First-principles data

compound	symmetry	system	theory	remark	surface energy [J m⁻²]
MoMnRh6(20-21)	No. 187	-	r2SCAN+rVV10	-	2.84
CuZnGaS3(1 0 6)	No. 24	-	r2SCAN	-	0.58
Ta4Si3(3 1 0)	No. 220	-	r2SCAN	-	1.95
Fe2Al2Ge(0 0 1)	No. 139	-	r2SCAN	-	1.47
Fe4CoSiB2(1 0 5)	No. 140	-	r2SCAN	-	2.42
Y3GeO7(1 2 1)	No. 20	-	r2SCAN	may be polar	0.96
LiSi2N3(1 0 0)	No. 44	-	r2SCAN	-	2.05
AgIn2O2(OH)4	P-1	(10-1) surface	r2SCAN+rVV10	-	1.06
MnPd4H(0 1 0)	No. 21	-	r2SCAN	-	1.09
WRe2Os2C2(10-11)	No. 194	-	r2SCAN	-	3.70
Mn2AlC	P63/mmc	(10-11) surface	r2SCAN	-	1.82
LiZr2Co4Pd2In3(0 1 1)	No. 71	-	r2SCAN	-	1.66
NdTh2Sb3Te	Cc	(021) surface	r2SCAN+rVV10	may be polar	0.99
calcium nitride fluoride(0001)	No. 166	-	r2SCAN	-	0.70
TlH3Br4(10-11)	No. 167	-	r2SCAN+rVV10	-	0.17
BaTi2Sb2(0 0 1)	No. 139	-	r2SCAN	-	0.58